First-principles data

Within r²SCAN+rVV10, Nb$_{2}$O$_{5}$-TiO$_{2}$-WO$_{3}$-SiO$_{2}$ glass (28.2 mol% Nb$_{2}$O$_{5}$, 14.1 mol% WO$_{3}$ and 9 mol% SiO$_{2}$, balance TiO$_{2}$) (remark: a learned potential made the glass) is found to have a density of 4.292 g/cm^3, a Young's modulus (Y) of 71.8 GPa, a cation coordination number (mean) of 5.39, an avg. bond length of 1.915 angstrom and an energy of formation ΔEf of -2.90 eV/atom.

Within r²SCAN+rVV10, non-crystalline (Ta2O5)0.776(Al2O3)0.093(HfO2)0.131 (remark: a learned potential made the glass) is found to have a density of 7.378 g/cm^3, a Young's modulus (Y) of 99.1 GPa, a cation coordination number (mean) of 5.50, an avg. bond length of 1.952 angstrom and an energy of formation ΔEf of -3.07 eV/atom.

non-crystalline (SiO2)0.81(Al2O3)0.137(B2O3)0.054 was studied in r²SCAN+rVV10 (remark: a learned potential made the glass), where its density equals 2.306 g/cm^3, its Young's modulus (Y) equals 69.7 GPa, its cation coordination number (mean) equals 3.93, its avg. bond length equals 1.632 angstrom and its energy of formation ΔEf equals -2.94 eV/atom.

non-crystalline (SiO2)0.693(Al2O3)0.307 was studied in a learned potential, where its density equals 2.468 g/cm^3, its atom density equals 73.64 atoms/nm³ and its mean coordination number (CN) of cations equals 4.135.

Within r²SCAN+rVV10, non-crystalline (ZnO)0.611(SiO2)0.211(SnO2)0.126(In2O3)0.053 (remark: a learned potential made the glass) is found to have a density of 5.100 g/cm^3, a Young's modulus (Y) of 95.5 GPa, a cation coordination number (mean) of 4.48, an avg. bond length of 1.950 angstrom and an energy of formation ΔEf of -1.97 eV/atom.

Within r²SCAN+rVV10, non-crystalline S50Ge30Te20 (remark: a learned potential made the glass) is found to have a density of 3.555 g/cm^3, a Young's modulus (Y) of 19.3 GPa, an average coordination number of 2.60, an avg. bond length of 2.336 angstrom and an energy of formation ΔEf of -0.204 eV/atom.

non-crystalline Ge50Te50 was studied in r²SCAN+rVV10 (remark: a learned potential made the glass), where its density equals 5.531 g/cm^3, its Young's modulus (Y) equals 29.5 GPa, its average coordination number equals 3.02, its avg. bond length equals 2.698 angstrom and its energy of formation ΔEf equals 0.0656 eV/atom.

amorphous Ge28Ga8Se50Te14 was studied in r²SCAN+rVV10 (remark: a learned potential made the glass), where its density equals 4.626 g/cm^3, its Young's modulus (Y) equals 20.3 GPa, its average coordination number equals 2.80, its avg. bond length equals 2.458 angstrom and its energy of formation ΔEf equals -0.220 eV/atom.